hydroxylated monoclinic HfO2(001), with 7.6 bridging OH per nm², Cl atom (in Cl3Hf; bonded to Hf; one of 2 alike) of the adsorbed product of the step O-H* + HfCl4 → O-HfCl3* + HCl, coverage 0.95 per nm² by HSE06 ΔSCF on r2SCAN+rVV10 geometries (remark: not checked against measurements; the product may have lower forms) -> Cl 2p3/2 core-level shift (CLS) from the line of Cl bound to Hf in gas-phase HfCl4 -2.78 eV
clean amorphous InGaZnO4 surface, Cl atom (bonded to Ta; Cl-Ta 2.26 Å; one of 2 alike) of intact adsorbed TaCl5, coverage = 0.86/nm2 by HSE06 ΔSCF on r2SCAN+rVV10 geometries (remark: not checked against measurements; one small patch, and a learned potential made the glass; partly dissociated, with a bond stretched by over 18%; a bond of the surface opens) -> Cl 2p3/2 core-level binding energy shift ΔE_B referenced to Cl in the 2.27 Å Cl–Ta bond of the free TaCl5 molecule -0.88 eV
Mo(110), with half a layer of O in threefold hollows (2×1), Cl atom (bonded to 3 Mo of the surface; one of 2 alike) of reacted Si2Cl6 (split into Cl4Si2 (on O) and 2 × Cl (on Mo)), coverage 0.89 per nm² by r2SCAN ΔSCF on r2SCAN+rVV10 geometries (remark: not checked against measurements; other products may be lower) -> Cl 2p3/2 core-electron binding energy shift (ΔCEBE) relative to Cl bound to Si in an isolated Si2Cl6 molecule once the adsorbate-free substrate's work function is added -2.52 eV, Cl 2p3/2 initial-state shift vs. Si-bound Cl in Si2Cl6(g), adsorbate-free surface work function added 0.40 eV, final-state relaxation contribution to the Cl 2p3/2 chemical shift from chlorine bonded to silicon in the free Si2Cl6 molecule, vacuum-referenced by adding the adsorbate-free surface's work function -2.92 eV
α-cristobalite SiO2(101) with 2.4 OSiMe3 and 2.4 OH per nm², Cl atom (bonded to C of the surface; accepting an H bond from O) of reacted ClF3 (split into CH3Cl (with CH3 from the slab, with no bond to the surface), CH3F (with CH3 from the slab, with no bond to the surface) and 2 × F (on Si)), coverage 0.61 per nm² by HSE06 ΔSCF on r2SCAN+rVV10 geometries (remark: not checked against measurements; one of several forms of this termination; other products may be lower) -> Cl 2p3/2 core-level shift with respect to Cl bound to 3 F atoms in gaseous ClF3 -8.28 eV
amorphous Al2O3 with 7.2 OH per nm², Cl atom (in HCl, which has no bond to the surface; bonded to H) of reacted PCl3 (split into Cl2P (on O) and HCl (with H from the slab, with no bond to the surface)), coverage 0.90 per nm² by HSE06 ΔSCF on r2SCAN+rVV10 geometries (remark: not checked against measurements; one small patch, and a learned potential made the glass; the surface is metastable, as it has a lower form; other products may be lower) -> Cl 2p3/2 core-level shift (CLS) from the line of Cl bound to P in gas-phase PCl3 -0.32 eV
bare Cu(111), Cl atom (bonded to 3 Cu of the surface) of reacted SiCl4 (split into Cl3Si (on Cu) and Cl (on Cu)), coverage 1.14 per nm² by RPBE ΔSCF on r2SCAN+rVV10 geometries (remark: not checked against measurements; other products may be lower) -> Cl 2p3/2 core-electron binding energy shift (ΔCEBE) relative to Cl bound to Si in an isolated SiCl4 molecule once the adsorbate-free substrate's work function is added -3.62 eV
Si(100)-(2×1) with every dimer capped by one OH and one H, the OH groups aligned on one side of the row, Cl atom (bonded to Si of the surface) of reacted ClF3 (split into Cl (on Si) and 3 × F (on Si)), coverage = 0.85/nm2 by r2SCAN ΔSCF on r2SCAN+rVV10 geometries (remark: not checked against measurements; other products may be lower) -> Cl 2p3/2 core-level shift with respect to Cl bound to 3 F atoms in gaseous ClF3 -8.57 eV, Cl 2p3/2 initial-state shift vs. Cl bound to 3 F in ClF3(g) -6.43 eV, Cl 2p3/2 BE shift due to final-state effects, referenced to Cl with 3 bonded F neighbors in ClF3 vapor -2.14 eV
clean NiSi(010) (Pnma setting, b the shortest axis), Cl atom (bonded to Zr) of intact adsorbed ZrCl4, coverage = 0.89/nm2 by RPBE ΔSCF on r2SCAN+rVV10 geometries (remark: not checked against measurements; the thin slab distorts; the surface is metastable, as it has a lower form; a bond of the surface opens) -> Cl 2p3/2 core-electron binding energy shift (ΔCEBE) relative to Cl bound to Zr in an isolated ZrCl4 molecule once the adsorbate-free substrate's work function is added -3.16 eV
(0001) face of ruthenium with 25% of its hcp hollows filled by oxygen in a 2×2 superstructure, Cl atom (bonded to Zr, and to Ru of the surface; one of 2 alike) of intact adsorbed ZrCl4, coverage = 0.99/nm2 by PBEsol ΔSCF on r2SCAN+rVV10 geometries (remark: not checked against measurements) -> Cl 2p3/2 core-electron binding energy shift (ΔCEBE) relative to Cl bound to Zr in an isolated ZrCl4 molecule once the adsorbate-free substrate's work function is added -2.17 eV
clean RuAl(110) surface, Cl atom (bonded to Al and 2 Ru of the surface) of reacted SiHCl3 (split into Cl2Si (on Ru), H (on Ru) and Cl (on Al and Ru)), coverage = 1.00/nm2 by RPBE ΔSCF on r2SCAN+rVV10 geometries (remark: not checked against measurements; other products may be lower) -> Cl 2p3/2 core-electron binding energy shift (ΔCEBE) relative to Cl bound to Si in an isolated SiHCl3 molecule once the adsorbate-free substrate's work function is added -3.04 eV
adsorbate-free Ir(111), Cl atom (bonded to 3 Ir of the surface; one of 2 alike) of reacted SOCl2 (split into OS (on Ir) and 2 × Cl (on Ir)), coverage = 0.98/nm2 by r2SCAN ΔSCF on r2SCAN+rVV10 geometries (remark: not checked against measurements; other products may be lower) -> Cl 2p3/2 core-electron binding energy shift (ΔCEBE) relative to Cl bound to S in an isolated SOCl2 molecule once the adsorbate-free substrate's work function is added -2.18 eV, Cl 2p3/2 initial-state shift vs. S-bound Cl in SOCl2(g), adsorbate-free surface work function added 1.06 eV, final-state relaxation contribution to the Cl 2p3/2 chemical shift from chlorine bonded to sulfur in the free SOCl2 molecule, vacuum-referenced by adding the adsorbate-free surface's work function -3.24 eV
β-Si3N4(0001) slab terminated by 6.0 NH2 and 6.0 NH per square nanometer of surface, Cl atom (in ClHSi; bonded to Si) of the adsorbed product of the step N-SiH2Cl* + H → N-SiHCl* + H2 (earlier: SiH2Cl2 binds at N-H and loses Cl as HCl), coverage = 0.67/nm2 by r2SCAN ΔSCF on r2SCAN+rVV10 geometries (remark: not checked against measurements; the product may have lower forms) -> Cl 2p3/2 core-level shift (CLS) from the line of Cl bound to Si in gas-phase SiH2Cl2 -2.58 eV, ΔBE_initial(Cl 2p3/2) vs. Cl bonded to Si in SiH2Cl2(g) -1.24 eV, final-state term of ΔBE(Cl 2p3/2) vs. gas-phase SiH2Cl2 (reference Cl bonded to Si) -1.34 eV
clean InP(110) surface, Cl atom (bonded to Hf, and to In of the surface; one of 2 alike) of intact adsorbed HfCl4, coverage = 0.68/nm2 by HSE06 ΔSCF on r2SCAN+rVV10 geometries (remark: not checked against measurements) -> Cl 2p3/2 core-level shift (CLS) from the line of Cl bound to Hf in gas-phase HfCl4 -2.31 eV